DFT results

Mg3Pd (P6_3/mmc) by DFT (PBE) -> magnetic moment 0.0 Bohr magnetons per atom
ordered CsBa0.5Sr0.5Bi (P4/nmm) by r²SCAN+rVV10 -> crystallographic density D_x 4.90 g/cm³, signed distance to the hull of all other phases (positive above) 26 meV per atom, atomisation energy per atom 2.70 eV/atom
NaGaGeAs2 (P6_3mc) by DFT (r2SCAN) -> E_f -0.4 eV/atom
CuCrTeSe (P3m1) by r²SCAN+rVV10 -> magnetic moment 0.8 Bohr magnetons per atom
MgIn2SiP4 (I-42m) by DFT (r2SCAN) -> cell volume per atom 23 Å3/atom
Cs2Cr2Cl5F (C2) by r²SCAN+U+rVV10 -> crystallographic density D_x 3.60 g/cm³, signed distance to the hull of all other phases (positive above) 26 meV per atom
Li5Ni2O2F5 (I4/mmm) by r²SCAN+U -> crystallographic density D_x 3.88 g/cm³, signed distance to the hull of all other phases (positive above) 32 meV per atom
half-Heusler VRuSb by hybrid DFT (HSE06) -> calculated direct band gap 1.74 eV